{"formula": "monoclinic HfO2", "sg": "P21/c", "case": "La on Hf's site, charge +1, spin 1, about C1 symmetry, nucleus: Hf with 7 O at 2.04 to 2.18 Å, 2.04 Å from the atom with the most spin", "xc": "HSE06", "remark": "a lower, rearranged state exists; the isotropic part lacks core polarization", "principal ¹⁷⁷Hf hyperfine value (smallest in size) [MHz]": -12.2, "principal ¹⁷⁷Hf hyperfine value (middle in size) [MHz]": -13.2, "principal ¹⁷⁷Hf hyperfine value (largest in size) [MHz]": -13.4}